Calculated properties

amorphous ternary oxide containing gallium and zinc in a mole ratio of 1 to 5, Zn atom (neighbours O at 1.89, 1.94 and 2.03 Å; nearest metal Zn at 2.83 Å; 1.94 Å from the defect) at an O vacancy (charge +1; the missing O was bonded to 1 Ga and 2 Zn; nearest metals Ga at 1.8 Å, Zn at 1.9 Å, Zn at 2.0 Å, Zn at 3.2 Å and Ga at 3.2 Å) by HSE06 on r2SCAN geometries (remark: not checked against measurements; a learned potential made the glass; the isotropic part lacks core polarization; this form is never the stable one in HSE06) → isotropic ⁶⁷Zn hyperfine coupling 124 MHz, principal ⁶⁷Zn hyperfine value (smallest in size) 116 MHz, principal ⁶⁷Zn hyperfine value (middle in size) 119 MHz, principal ⁶⁷Zn hyperfine value (largest in size) 138 MHz
clean (110) surface of molybdenum, diethylzinc adsorbed on a full inhibitor layer of aniline (bound by aniline → C6H6N* + ½ H2; 2.6 per nm²), 1.54 nm² surface unit cell by rev-vdW-DF2//r2SCAN+rVV10 (remark: not checked against measurements; its electronic state is in doubt) → molecular adsorption energy (negative if bound) -0.53 eV
*H$_{2}$O + *Cl → *HCl + *OH on the mixed Al/Ni-terminated NiAl(110) surface by harmonic transition-state theory on r2SCAN+rVV10//rev-vdW-DF2 (remark: the same calculation in rev-vdW-DF2 missed its lab check on barriers) → log10 of the backward rate constant in s⁻¹ (300 °C, per site at unit coverages) 11.3
the reaction SiHF3* → SiF3* + H* on Ir(211) by RPBE//rev-vdW-DF2 (remark: not checked against measurements) → reaction energy (each species adsorbed separately) -1.65 eV